formula  symmetry  system  functional  remark  result
(10-11) trigonal Br6 Ca2 Pb1 surface  P-31m  t_film = 9.0 Å  r²SCAN  -  ionization potential 7.14 eV
hexagonal C1 Cr1 Mo2 N2  P-6m2  -  r²SCAN  -  density of states within about 0.2 eV of the Fermi level 0.568 states/eV per atom
rhombohedral Au1 Co2 Si4  R-3m  point defect Ge_Si (10-fold site), substitution level 1/16  r²SCAN-L  -  density of states within about 0.4 eV of the Fermi level 0.404 states/eV per atom
orthorhombic Co3 Mn4 Ni1  Fmm2  -  r²SCAN  -  density of states within about 0.4 eV of the Fermi level 1.138 states/eV per atom; shear modulus (Hill average) 157.4 GPa; Young's modulus (Hill average) 402.1 GPa; highest zone-centre vibration of the computed cell 334.2 cm⁻¹; Poisson's ratio (Hill average) 0.277; longitudinal speed of sound in a polycrystal 7.398 km/s
wolframite-type indium tantalate  -  point defect Si_O (next to 1 In and 2 Ta), substitution level 1/16  GW (G0W0 from r²SCAN)  -  calculated gap between filled and empty levels 2.383 eV
monoclinic Co5 Fe3 Ni2  Cm  -  BEEF-vdW  -  net moment 1.67 μB per atom
orthorhombic C5 Y4  Pbam  point defect La_Y (5-fold site), substitution level 1/16  GGA-PBEsol  doubtful: the cells may differ in a second way, such as a distortion that only some of them made, so their differences needn't come from the stated change  density of states within about 0.4 eV of the Fermi level 0.337 states/eV per atom
monoclinic In1 S1 Sb1  Cm  -  LDA  -  hole mass (harmonic mean over directions) 0.360 m_e
rhombohedral Cu6 Pt1  R-3  -  LDA  doubtful: it includes the strain energy of another functional's geometry  energy of formation -0.05 eV per atom
monoclinic Mo3 Nb1 S7 Se1  Pm  -  HSE06+D3(BJ)  doubtful  density of states within about 0.4 eV of the Fermi level 0.187 states/eV per atom
(10-11) hexagonal Ge6 Mg1 Ni6 surface  P6/mmm  t_film = 7.6 Å  PET-OMat-S (machine-learned potential)  -  surface energy 1.04 J/m²
(0 1 0) monoclinic Cu5 Rh1 surface  C2/m  t_film = 3.6 Å  HSE  doubtful: it includes the strain energy of another functional's geometry  surface energy 1.59 J/m²
(1 1 0) orthorhombic Au1 Cu2 Zn1 surface  Pmmm  t_film = 8.7 Å  r²SCAN+SOC  -  density of states within about 0.2 eV of the Fermi level 0.312 states/eV per atom
tetragonal Ge2 In1 Yb2  P4/mbm  point defect Cd_In, substitution level 1/6  SOGGA  doubtful  density of states within about 0.4 eV of the Fermi level 0.457 states/eV per atom
tetragonal Al6 Cu3 Ni2 Pt1  P4mm  point defect Co_Ni (site 1 of 2), substitution level 1/8  HISS  -  density of states within about 0.4 eV of the Fermi level 0.191 states/eV per atom
Ta2W2Mo  R-3m  -  r²SCAN  -  density of states within about 0.4 eV of the Fermi level 0.553 states/eV per atom
(1 0 0) tetragonal Cs4 H1 I1 Te1 surface  I4mm  t_film = 11.3 Å  PET-OMat-S (machine-learned potential)  -  surface energy 0.12 J/m²
orthorhombic Ni1 Si3 Zr2  Fmmm  point defect Ti_Zr (next to 2 Ni and 10 Si), substitution level 1/8  r²SCAN  -  lattice constant a 7.342 Å; lattice constant b 7.688 Å; lattice constant c 13.32 Å; mean distance from the doped site to its 12 nearest neighbours 2.879 Å; change in volume per atom -1.095 %
KAt  Fm-3m  (001) surface, 14.4 Å film  HSE  -  surface energy 0.08 J/m²
monoclinic Cr2 Nb1 Se6  C2/m  -  rVV10  -  density of states within about 0.4 eV of the Fermi level 0.478 states/eV per atom; spin polarisation near the Fermi level 39.88 %; largest spin moment on one atom 2.593 μB
triclinic Cd1 Ga2 Se2 Te2  P1  point defect Pb_Ga (site 1 of 2), with 10% lead  r²SCAN  -  calculated widest gap near the Fermi level 0.869 eV; calculated gap between filled and empty levels 0.286 eV
(1 0 0) tetragonal Cu1 Ge2 Hf1 surface  P4/nmm  t_film = 5.6 Å  vdW-DF-cx  doubtful: it includes the strain energy of another functional's geometry  surface energy 2.09 J/m²
orthorhombic Se5 Sn4 Te3 Zn4  Cmm2  -  rev-vdW-DF2  doubtful: the k-mesh, or the interpolation on it, may be too coarse  reflectance at 589 nm 50.02 %; refractive index at 589 nm 3.232; extinction coefficient at 589 nm 2.821
hexagonal Bi1 N2 S1 Ti4  P-6m2  -  WC  doubtful: it includes the strain energy of another functional's geometry  energy of formation -1.52 eV per atom
Sn2Mo2S7Te  Cm  Se substituting for S (site 4 of 5), 1 in 28  r²SCAN+SOC  doubtful: it includes the strain energy of another functional's geometry  substitution energy 0.29 eV
(1 1 0) tetragonal Cu2 La1 Sb1 Sn1 surface  P4/nmm  t_film = 6.6 Å  GGA-PBEsol  doubtful: the cells may differ in a second way, such as a distortion that only some of them made, so their differences needn't come from the stated change  work function 4.11 eV
V2Mo2Ge3Si5  Amm2  Fe substituting for V (next to 3 Ge and 7 Si), 1 in 6  GGA-PBEsol  -  density of states within about 0.4 eV of the Fermi level 0.350 states/eV per atom
(1 1 0) cubic Ag1 In1 La1 Mg1 surface  F-43m  t_film = 10.3 Å  r²SCAN+SOC  -  work function 3.54 eV
(0 0 1) orthorhombic La1 Mg2 Y2 surface  Cmcm  t_film = 11.0 Å  HSE12s  doubtful: it includes the strain energy of another functional's geometry  surface energy 0.92 J/m²
La4AsTe3  R-3m  -  r²SCAN+SOC  -  density of states within about 0.4 eV of the Fermi level 0.551 states/eV per atom
(1 0 0) monoclinic Al5 Ni4 Ru1 surface  C2/m  t_film = 11.8 Å  r²SCAN  -  mean distance to the nearest neighbour 2.426 Å; distance between the film's outermost nuclei 10.55 Å; shortest distance between two atoms 2.333 Å
(0 1 0) monoclinic As3 B1 Ga3 N1 surface  Cm  t_film = 9.1 Å  HSE  doubtful: it includes the strain energy of another functional's geometry  surface energy 0.20 J/m²